According to LDA, ordered Ti2Ge0.5Si0.5 in I422 has an E_form of -0.68 eV/atom.
According to B3PW91, BCu2GaTe4 in I-4 has a calculated band gap of 1.96 eV.
At the HSE level, Ca2NiRhZn in Cm shows a calculated band gap of 0.00 eV.
At the TM level, BiS2Ti in P-6m2 shows a mean atomic volume of 21.4 Å^3/atom.
According to r²SCAN, GaHf4InO2 in P-6m2 has an E_form of -1.36 eV/atom.
According to DD-r2SCANH, As2HgNa2Rb2 in R-3m has a calculated lowest direct band-gap energy E_dir of 1.791 eV.
According to GGA-PBEsol, Ba2NbO6Sb in C2/m has a lowest zone-center optical phonon frequency (negative if imaginary) of -141.7 cm⁻¹.
At the GGA-PBEsol level, Br5CsLi3Rb in Cm shows a mean atomic volume of 29.1 Å^3/atom.